{"compound": "4H-carborundum", "system": "C_Si-Mg_Si complex, 4H polytype, charge 0, spin 1, on the hexagonal site of Si and the quasi-cubic site of Si, about C1 symmetry, nucleus: C with 3 C at 1.42 to 1.56 Å, part of the defect, 2.72 Å from the atom with the most spin", "method": "r2SCAN on HSE06 geometries", "remark": "the ground state is unsure; in a test radical the isotropic part was over 25% off the all-electron value", "isotropic ¹³C hyperfine coupling constant [MHz]": 1.16, "b(¹³C) (where A∥ = a + 2b) [MHz]": -1.74}
{"compound": "diamond (carbon)", "system": "B_C-O_C complex, charge 0, spin 1/2, about Cs symmetry, nucleus: C with 4 C at 1.48 to 1.54 Å, 1.48 Å from the atom with the most spin, mean of 2 alike", "method": "r2SCAN on HSE06 geometries", "remark": "in a test radical the isotropic part was over 25% off the all-electron value", "isotropic ¹³C hyperfine coupling constant [MHz]": -28.9, "b(¹³C) (where A∥ = a + 2b) [MHz]": 1.08}